Calculated properties

Formula	System	Functional	Remark	Cu 2p3/2 BE (vs. EF, one-point calibration to experiment) [eV]	ΔEB(Cu 2p3/2) relative to the substrate line [eV]	Cu 2p3/2 core-level shift excluding final-state screening, relative to the same line of the substrate [eV]	Cu 2p3/2 final-state shift vs. the substrate line [eV]
uncovered (111) face of copper	surface Cu atom (bonded to 9 Cu, and to C of the adsorbate; 0.2 Å above the adsorbate-free surface's top heavy atom) beside the adsorbed product of the step Cu(acac)2 → Cu(acac)* + acac*, coverage = 1.14/nm2	r2SCAN ΔSCF on r2SCAN+rVV10 geometries	its lab check passed, but had no case like this; the product may have lower forms	932.60	-0.20	-0.23	0.03